DFT results

Crystal, System, Functional, Remark, Decadic logarithm of the uptake rate ratio r(Mo(110))/r(SiO2) at 250 °C, Decadic logarithm of the uptake rate ratio r(Mo(110))/r(SiO2) at 400 °C
bare Mo(110) versus amorphous SiO2 with 4.1 OH per nm², "initial uptake of MoCl5 after the inhibitor benzotriazole (100 Pa; a full layer wherever it stays), precursor at 10 Pa", transition-state theory on r2SCAN+rVV10 (no better than guessing on published processes), "this method missed its lab check on sticking probabilities; first steps on ideal surfaces, not a film's selectivity; one patch of a glass that a learned potential made; the slab has a lower form; this approach missed its lab check on selectivity; uptake on Mo(110) may be too high; uptake on SiO2 may be too low", 4.2, 4.3